DFT results

formula; symmetry; case; theory; remark; result; experiment
HgZnSTe; P3m1; -; revPBE; -; lowest zone-center optical phonon frequency (negative if imaginary) 24.14 cm^-1; -
silver sulfide (Ag2S); Cmcm; -1.5% (001) biaxial strain; MACE-MPA-0 (machine-learned potential); doubtful: it relaxed to a cell whose proportions differ from the given one's by over 8%; lowest zone-center optical phonon frequency (negative if imaginary) 43.37 cm^-1; -
CuBiPCl; P3m1; -; PET-MAD-S 1.6+D3(BJ) (machine-learned potential); -; lowest zone-center optical phonon frequency (negative if imaginary) 52.49 cm^-1; -
Lu2Si3N4O3; P-421m; -; PBE; -; lowest zone-center optical phonon frequency (negative if imaginary) 52.16 cm^-1; -
B6P; R-3m; -1% (10-10) biaxial strain; PBEsol; -; "lowest zone-center optical phonon frequency (negative if imaginary) 323.9 cm^-1; ε∞ (isotropic average) 7.615; n∞ (orientational average) 2.760"; unstrained B6P (R-3m): refractive index 2.8 (at 589 nm, in the basal plane, 300 K)
In4Te2SeS; P3m1; -; PBE+D3(BJ); -; lowest zone-center optical phonon frequency (negative if imaginary) 21.04 cm^-1; -
4H-SiC; -; at a pressure of 2.5 GPa; Tersoff (force field); -; lowest zone-center optical phonon frequency (negative if imaginary) 215.9 cm^-1; -
SnZnGe2N4; Cm; -; PET-MAD-S 1.6 (machine-learned potential); -; lowest zone-center optical phonon frequency (negative if imaginary) -57.10 cm^-1; -
HgZn5Se3Te3; P3m1; -; PBEsol; -; lowest zone-center optical phonon frequency (negative if imaginary) 18.61 cm^-1; -
tungsten sulfide (WS2); P63/mmc; biaxially strained by +2.4% in the (0001) plane, cell otherwise fixed; PBE+D3(BJ); -; lowest zone-center optical phonon frequency (negative if imaginary) 26.34 cm^-1; -
scandium aluminum carbide (ScAl3C3); P63/mmc; -1% strain applied along the [0001] axis; r2SCAN; -; lowest zone-center optical phonon frequency (negative if imaginary) 51.74 cm^-1; -
intermetallic NiRu; P4/mmm; -; LDA; -; lowest zone-center optical phonon frequency (negative if imaginary) 189.3 cm^-1; -